First-principles data

r²SCAN gives a (110)-oriented surface of YSc2N3 (I4/mmm) (4.6 Å thin film) an IP of 3.04 eV.